Compound  System  Functional  Remark  XPS chemical shift ΔE_b of the Zn 2p level relative to its mean in the defect-free film [eV]
a-InGaZnO4 at a low density of 5.53 g/cm³  Zn atom (neighbours O at 1.89, 1.93 and 2.14 Å; H at 1.67 Å; nearest metal Zn at 2.80 Å; 1.67 Å from the defect) at an O vacancy holding one H (charge -1; as H on metal; the missing O was bonded to 1 In and 2 Zn; nearest metals Zn at 1.2 Å, In at 1.9 Å, Zn at 2.1 Å, Ga at 3.1 Å and Zn at 3.7 Å)  LAK ΔSCF on r2SCAN geometries  not checked against measurements; a learned potential made the glass; metals trap two of the electrons, and in HSE06 such forms are almost never as stable as charge +1; includes a lasting rearrangement of the glass; without the cell's charged background, about 0.2 eV higher per unit of positive charge  0.12